[r²SCAN] BAs in F-43m, pure shear stress on the (111) plane in the [1-10] direction (remark: on a k-mesh that may miss the band edges): calculated band-gap energy under 17.5% shear deformation = 0.00 eV, calculated band-gap energy under 21% shear deformation = 0.00 eV, calculated band-gap energy under 24.5% shear deformation = 0.00 eV, calculated band-gap energy under 28% shear deformation = 0.00 eV, calculated band-gap energy under 31.5% shear deformation = 0.00 eV, calculated band-gap energy under 35% shear deformation = 0.00 eV
[r²SCAN] Ge in Fd-3m, ordered alloy with Be on 1 of 16 Ge sites, neutral Ge15Be cell of symmetry F-43m, in shear on (111) along [11-2], other stresses relaxed (remark: on a coarse k-mesh that may miss the band edges): band gap at the r2SCAN peak stress (highest occupied to lowest unoccupied level, zero if the solute adds carriers) = 0.00 eV